Computed values

Compound & Space group & Functional & Result \\
\hline
ZnAgMgLiAs2 & P-4m2, No. 115 & r2SCAN meta-GGA & computed Eg 0.07 eV \\
MoZrC2 & R3m, No. 160 & r2SCAN meta-GGA & E_form -0.46 eV per atom \\